Simulation summary

Task: estimate the r²SCAN result for Sc$_2$ReB$_6$ [Pbam, no. 55].
Answer: optical dielectric constant (real part, 633 nm) 7.7 and dielectric loss factor ε″ at 633 nm wavelength 18

Q: What does r²SCAN give for YRh$_4$P$_2$ [P4$_2$/mnm, no. 136]?
A: The optical dielectric constant (real part, 633 nm) is -5.7 and the dielectric loss factor ε″ at 633 nm wavelength is 28.

Q: What does r²SCAN give for Fe$_4$Ir$_2$GaSi [P$\bar{4}$m2, no. 115]?
A: The optical dielectric constant (real part, 633 nm) is -1.0 and the dielectric loss factor ε″ at 633 nm wavelength is 32.

Q: What does r²SCAN give for Ca$_4$AsP$_2$ [I$\bar{4}$2d, no. 122]?
A: The optical dielectric constant (real part, 633 nm) is 4.8 and the dielectric loss factor ε″ at 633 nm wavelength is 0.33.

Task: estimate the r²SCAN result for MgIn$_2$Ge [P4/mmm, no. 123].
Answer: optical dielectric constant (real part, 633 nm) -29 and dielectric loss factor ε″ at 633 nm wavelength 23

Q: What does r²SCAN give for NbCoRuGa [F$\bar{4}$3m, no. 216]?
A: The optical dielectric constant (real part, 633 nm) is 18 and the dielectric loss factor ε″ at 633 nm wavelength is 17.

Q: What does r²SCAN give for Mg$_3$Pd$_5$ [Pbam, no. 55]?
A: The optical dielectric constant (real part, 633 nm) is -8.0 and the dielectric loss factor ε″ at 633 nm wavelength is 16.

Q: What does r²SCAN give for Ti$_2$WSn [P4/mmm, no. 123]?
A: The optical dielectric constant (real part, 633 nm) is 3.5 and the dielectric loss factor ε″ at 633 nm wavelength is 28.

Q: What does r²SCAN give for La$_2$Ir$_3$Ga [R$\bar{3}$m, no. 166]?
A: The optical dielectric constant (real part, 633 nm) is -0.88 and the dielectric loss factor ε″ at 633 nm wavelength is 22.

Task: estimate the r²SCAN result for BaPd2Al9 [P6/mmm].
Answer: optical dielectric constant (real part, 633 nm) -3.4 and dielectric loss factor ε″ at 633 nm wavelength 42

Task: estimate the r²SCAN result for Ba$_4$RhO [Cmcm, no. 63].
Answer: optical dielectric constant (real part, 633 nm) 2.8 and dielectric loss factor ε″ at 633 nm wavelength 8.9

Task: estimate the r²SCAN result for Mg$_6$PdAg$_2$ [P$\bar{3}$m1, no. 164].
Answer: optical dielectric constant (real part, 633 nm) -23 and dielectric loss factor ε″ at 633 nm wavelength 24

Q: What does r2SCAN+rVV10 give for Y$_6$SnTe$_3$Se$_2$ [C2/m, no. 12]?
A: The optical dielectric constant (real part, 633 nm) is 3.4 and the dielectric loss factor ε″ at 633 nm wavelength is 6.3.

Task: estimate the r²SCAN result for ordered Hf$_{0.25}$Ti$_{0.75}$N [Cmmm, no. 65].
Answer: optical dielectric constant (real part, 633 nm) -9.8 and dielectric loss factor ε″ at 633 nm wavelength 2.6

Task: estimate the r²SCAN result for ScPd6Pt [P4/mmm].
Answer: optical dielectric constant (real part, 633 nm) -0.97 and dielectric loss factor ε″ at 633 nm wavelength 22

Q: What does r²SCAN give for Ba$_2$SrMg$_9$ [R$\bar{3}$m, no. 166]?
A: The optical dielectric constant (real part, 633 nm) is -9.8 and the dielectric loss factor ε″ at 633 nm wavelength is 12.

Q: What does r²SCAN give for Mg$_3$AgIn$_4$ [C2/m, no. 12]?
A: The optical dielectric constant (real part, 633 nm) is -31 and the dielectric loss factor ε″ at 633 nm wavelength is 19.

Q: What does r²SCAN give for MgAg6 [R-3m]?
A: The optical dielectric constant (real part, 633 nm) is -19 and the dielectric loss factor ε″ at 633 nm wavelength is 1.6.

Q: What does r2SCAN+rVV10 give for AgSb$_4$Se$_7$ [P$\bar{3}$m1, no. 164]?
A: The optical dielectric constant (real part, 633 nm) is 22 and the dielectric loss factor ε″ at 633 nm wavelength is 19.

Q: What does r2SCAN+rVV10 give for In$_2$GeTe$_4$ [I$\bar{4}$2m, no. 121]?
A: The optical dielectric constant (real part, 633 nm) is 13 and the dielectric loss factor ε″ at 633 nm wavelength is 6.0.

Task: estimate the r²SCAN result for Cs$_2$AgAu [Amm2, no. 38].
Answer: optical dielectric constant (real part, 633 nm) 3.0 and dielectric loss factor ε″ at 633 nm wavelength 7.8

Q: What does r²SCAN give for TiNi7 [Fm-3m]?
A: The optical dielectric constant (real part, 633 nm) is -8.2 and the dielectric loss factor ε″ at 633 nm wavelength is 28.

Task: estimate the r²SCAN result for Ti$_4$ZnAlN$_2$ [P$\bar{6}$m2, no. 187].
Answer: optical dielectric constant (real part, 633 nm) 3.6 and dielectric loss factor ε″ at 633 nm wavelength 17

Task: estimate the r²SCAN result for La$_2$Zn$_2$Ge [C2/m, no. 12].
Answer: optical dielectric constant (real part, 633 nm) 2.8 and dielectric loss factor ε″ at 633 nm wavelength 27

Q: What does r²SCAN give for Ta3Pd2 [I4/mmm]?
A: The optical dielectric constant (real part, 633 nm) is 4.9 and the dielectric loss factor ε″ at 633 nm wavelength is 18.

Task: estimate the r²SCAN result for Pd$_3$Au$_2$Zn [Cmmm, no. 65].
Answer: optical dielectric constant (real part, 633 nm) -9.3 and dielectric loss factor ε″ at 633 nm wavelength 18

Task: estimate the r²SCAN result for Sr2AgZn6Al [C2/m].
Answer: optical dielectric constant (real part, 633 nm) -11 and dielectric loss factor ε″ at 633 nm wavelength 18

Q: What does r²SCAN give for Y2Pt3CuAl4 [P-4m2]?
A: The optical dielectric constant (real part, 633 nm) is -10 and the dielectric loss factor ε″ at 633 nm wavelength is 12.

Q: What does r²SCAN give for ZrTiPd [I4mm, no. 107]?
A: The optical dielectric constant (real part, 633 nm) is -8.0 and the dielectric loss factor ε″ at 633 nm wavelength is 32.

Task: estimate the r²SCAN result for Ca$_4$GaP [P4/mmm, no. 123].
Answer: optical dielectric constant (real part, 633 nm) 4.1 and dielectric loss factor ε″ at 633 nm wavelength 6.4

Q: What does r2SCAN+rVV10 give for ordered Ba$_{0.5}$Sr$_{0.5}$PtAs [P$\bar{3}$m1, no. 164]?
A: The optical dielectric constant (real part, 633 nm) is -4.1 and the dielectric loss factor ε″ at 633 nm wavelength is 6.5.

Task: estimate the r²SCAN result for HfTi$_4$Cu [P4/mmm, no. 123].
Answer: optical dielectric constant (real part, 633 nm) -6.2 and dielectric loss factor ε″ at 633 nm wavelength 21